Computed values

Formula; Case; Theory; Remark; Result
Si(111) fully capped with H on top Si sites, 5.2 nm⁻² of which have been exchanged for Cl; one impact of a neutral 25 eV Ar atom, normal incidence aimed 1.16 Å from Cl and 1.16 Å from Si, these being 2.0 Å above and 0.1 Å below the top respectively, slab at 0 K; r²SCAN molecular dynamics; one trajectory, not a mean; "kinetic energy of the atoms that stay (at the run's end, after 408 fs) 5.13 eV; gain in potential energy (at the run's end, after 408 fs) 9.46 eV; energy carried off by the damping that stands for the surrounding solid (at the run's end, after 408 fs) 7.06 eV"
bare (0001) surface of β-Si3N4 in a reconstructed form; one impact of a neutral 15 eV Ar atom, θ = 0°, aim point 0.1 Å from the topmost Si, impact parameter 0.10 Å to an Si 0.6 Å below the top and 1.66 Å to an N at the top, T = 0 K; r²SCAN molecular dynamics; one trajectory, not a mean; "kinetic energy of the atoms that stay (at the run's end, after 198 fs) 2.83 eV; gain in potential energy (at the run's end, after 198 fs) 4.00 eV; energy carried off by the damping that stands for the surrounding solid (at the run's end, after 198 fs) 6.13 eV"
clean TiN(100) surface; one impact of a neutral 5 eV O atom, incident along the normal, aimed at a point 0.1 Å from the highest Ti atom, on a line that passes 0.10 Å from Ti 0.2 Å below the top and 0.10 Å from N 2.2 Å below the top, slab at 0 K; r²SCAN molecular dynamics; "the total energy wasn't well conserved; one trajectory, not a mean"; "kinetic energy of the atoms that stay (at the run's end, after 104 fs) 0.82 eV; gain in potential energy (at the run's end, after 104 fs) 1.55 eV; energy carried off by the damping that stands for the surrounding solid (at the run's end, after 104 fs) 0.10 eV"
one-layer-thick 2D WS2; one impact of a neutral 5 eV H atom, at normal incidence, lateral offsets 0.49 Å from S at the top and 1.42 Å from W 1.6 Å down from the top, surface at 0 K; r²SCAN molecular dynamics; one trajectory, not a mean; "kinetic energy of the atoms that stay (at the run's end, after 96 fs) 0.19 eV; gain in potential energy (at the run's end, after 96 fs) 0.10 eV; energy carried off by the damping that stands for the surrounding solid (at the run's end, after 96 fs) 0.00 eV"
molybdenum (110) with 0.5 monolayer of adsorbed oxygen in threefold hollow sites, forming a (2×1) superstructure; one impact of a neutral 15 eV Ar atom, incident along the normal, on a line that passes 0.97 Å from Mo 0.1 Å below the top and 1.70 Å from Mo at the top, slab at 0 K; r²SCAN molecular dynamics; one trajectory, not a mean; "kinetic energy of the atoms that stay (at the run's end, after 301 fs) 3.27 eV; gain in potential energy (at the run's end, after 301 fs) 4.37 eV; energy carried off by the damping that stands for the surrounding solid (at the run's end, after 301 fs) 2.18 eV"
freestanding 1L h-BN; one impact of a neutral 15 eV Ar atom, incident along the normal, aimed at a point 0.1 Å from the highest B atom, on a line that passes 0.10 Å from B at the top and 1.38 Å from N at the top, slab at 0 K; r²SCAN molecular dynamics; one trajectory, not a mean; "kinetic energy of the atoms that stay (at the run's end, after 193 fs) 7.09 eV; gain in potential energy (at the run's end, after 193 fs) 6.18 eV; energy carried off by the damping that stands for the surrounding solid (at the run's end, after 193 fs) 0.93 eV"
clean (0001) surface of ruthenium; one impact of a neutral 5 eV Cl atom, 0° off normal, aimed 0.1 Å from the uppermost Ru, initial line of flight 0.10 Å from top Ru and 1.48 Å from Ru at depth 2.0 Å, T_sub = 0 K; r²SCAN molecular dynamics; one trajectory, not a mean; "kinetic energy of the atoms that stay (at the run's end, after 409 fs) 3.24 eV; gain in potential energy (at the run's end, after 409 fs) -0.49 eV; energy carried off by the damping that stands for the surrounding solid (at the run's end, after 409 fs) 2.27 eV"